Computed values

Crystal; Method; Bulk elastic modulus [GPa]
stannite-type Cu₂FeSe₄Sn; r2SCAN meta-GGA; 64